Calculated properties

## AlMn4GeC2 (space group P-6m2, No. 187)
r2SCAN+rVV10 results
maximum on-site magnetic moment: 2.24 μ_B
magnetic polarization J: 0.00 T
unsigned degree of spin polarisation at E_F: 0.00 %
magnetic energy difference ΔE = E_other − E_FM (lowest-energy other order): -20 meV per magnetic atom